Calculated properties

## (010) NbW2Mo surface (Immm, orthorhombic), 6.7 Å film
r²SCAN results
workfunction: 4.74 eV

## Y3Pd2Al (P4/mmm, tetragonal)
PBEsol results
enthalpy of formation: -0.72 eV/atom

## scheelite calcium wolframate, Mn_W, 25% Mn
PBEsol results
theoretical energy separation between the highest filled and lowest empty states: 0.080 eV

## Ca2PtPd (Fm-3m, cubic)
r2SCAN+SOC results
volume per atom: 21.0 Å³ per atom

## La2AuZnSi2 (P-6m2)
PET-OMAD-S (machine-learned potential) results
elastic stiffness c44: 48.35 GPa
Poisson's ratio (Voigt–Reuss–Hill average): 0.280
polycrystalline P-wave velocity: 4.374 km/s
isotropic aggregate V_S: 2.419 km/s
Θ_D (elastic): 285.7 K

## Sn2PtS6 (R-3)
HSE06+D3 results
theoretical E_g: 2.51 eV

## Ta7Ir (Pm-3, cubic), Vac_Ir[0], 32-atom cell, Ta-rich
PBEsol results
defect formation energy: 4.21 eV

## Hf4Zr2MnZn5 (Cm)
r2SCAN+rVV10 results
remark: doubtful: it includes the strain energy of another functional's geometry
alloy formation enthalpy from the Immm parent compounds Zr6MnZn5 and Hf6MnZn5: 2.112 meV/atom

## (110) RhNi4 surface (I4/mmm, tetragonal), 3.6 Å film
HSE12s results
remark: doubtful: it includes the strain energy of another functional's geometry
surface energy per unit area: 1.00 J/m^2

## MgTi2Ir2 (P4/mbm), (101) surface, 10.9 Å film
HSE06 results
remark: doubtful: it includes the strain energy of another functional's geometry
surface energy per unit area: 2.18 J/m^2

## Sc4InC2S (P-6m2, hexagonal), N_i[0], 32-atom cell, from the pure elements
r2SCAN+rVV10 results
defect formation energy: -0.50 eV

## Ba6PdAg5 (Cmmm, orthorhombic)
HISS results
density of states N(E) averaged over approximately E_F ± 0.4 eV: 0.702 states/eV per atom

## Ba2Y2AgAuTe6 (Amm2)
rMS-RPBEl results
volume per atom: 33.0 Å³ per atom

## NaCu3V4O12 (Im-3), Zn substituting for Cu, 1 in 6
r²SCAN results
a-axis length: 7.218 angstrom
⟨d_NN⟩ (dopant site, 4-fold coordination): 1.996 angstrom
atomic volume change ΔΩ/Ω_0: 0.413 %

## Ti8Si2CN3 (Cm)
r²SCAN results
density of states N(E) averaged over approximately E_F ± 0.4 eV: 0.473 states/eV per atom
alloy formation enthalpy from the Cmcm parent compounds Ti4SiN2 and Ti4SiC2: -7.116 meV/atom

## CuC4N2H4Cl2 (C2/m, monoclinic), freestanding sheet, 3 layers
r2SCAN+D3(BJ) results
remark: doubtful
effective mass of electrons: 7.95 m_0

## Li2ZnSiSeSTe2 (P1, triclinic)
SOGGA results
enthalpy of formation: -0.64 eV/atom

## (001) ordered Ta0.2Nb0.8 surface (I4/m, tetragonal), 9.8 Å film
LDA results
workfunction: 3.87 eV

## MgSn4Te5 (R-3m, rhombohedral)
r²SCAN results
volume per atom: 31.3 Å³ per atom

## ordered CdS0.5Se0.5 (P-1, triclinic), P_Se (site 2 of 2), 1 in 9
WC results
theoretical widest band gap in the vicinity of the Fermi level: 0.218 eV
theoretical energy separation between the highest filled and lowest empty states: 0.000 eV

## WSnS3Se (Pmm2)
rVV10 results
density of states N(E) averaged over approximately E_F ± 0.4 eV: 0.382 states/eV per atom

## KNa2NiO2 (I4/mmm), neutral K vacancy, 30-atom cell
r2SCAN+rVV10 results
remark: doubtful: the average over energy may be far from the value at the Fermi level itself, and can even change the other way
density of states N(E) averaged over approximately E_F ± 0.4 eV: 0.279 states/eV per atom
electron spin polarization in an energy window around E_F: -98.77 %

## (100) DyCuOSe surface (P4/nmm, tetragonal), 3.8 Å film
PBEsol results
remark: not the ground state
density of states N(E) averaged over approximately E_F ± 0.2 eV: 1.699 states/eV per atom
electron spin polarization in an energy window around E_F: -95.07 %
highest spin magnetic moment among all atomic sites: 4.678 Bohr magnetons

## ZrTi3C3N (R3m, rhombohedral), Vac_C[0] (site 1 of 3), 32-atom cell, from the pure elements
PBEsol results
defect formation energy: 1.15 eV

## (11-20) La3ZnIn2 surface (P-3m1, trigonal), 8.1 Å film
N12 results
workfunction: 2.93 eV

## SnZnO2 (Pm, monoclinic), Sn_Zn[0] (site 1 of 2), 32-atom cell
r²SCAN results
average outward movement of the atoms coordinating the defect site: 0.032 angstrom
maximum atomic displacement in the host lattice: 0.310 angstrom

## CdZn3Se2Te2 (Cm, monoclinic)
HISS results
effective mass of electrons: 0.15 m_0

## VNCl4 (P-1), neutral N interstitial, 36-atom cell
MVS results
net spin magnetization integrated over the cell: 2.946 Bohr magnetons
highest spin magnetic moment among all atomic sites: 1.717 Bohr magnetons

## (100) Cu3InSe4 surface (I-42m, tetragonal), 14.0 Å film
r2SCAN+D4 results
remark: doubtful: it includes the strain energy of another functional's geometry
surface energy per unit area: 0.87 J/m^2

## Pt2PdNi3 (P3m1, trigonal)
r²SCAN results
remark: doubtful: it includes the strain energy of another functional's geometry
enthalpy of formation: -0.01 eV/atom

## WAl3 (Pmm2, orthorhombic), Vac_Al[0] (site 1 of 3), 32-atom cell
PBEsol results
density of states N(E) averaged over approximately E_F ± 0.4 eV: 0.386 states/eV per atom

## CsNa2TaS4 (I-42m, tetragonal)
mTASK results
effective mass of electrons: 1.50 m_0